First-principles data

formula, symmetry, case, functional, unrelaxed defect formation energy [eV], total magnetic moment change ΔM [μ_B]
Sc3In, Pm-3m, "neutral Sc vacancy, Sc-rich", r2SCAN, 1.79, -3